PBEsol predicts that InGaAl2P4 (space group P3m1) (remark: without LO-TO splitting) has an ω_max(Γ) of 452 cm-1. MACE-MPA-0+D3(BJ) (machine-learned potential) gives InLuO3 (space group No. 155) (remark: without LO-TO splitting) an ω_max(Γ) of 592 cm-1.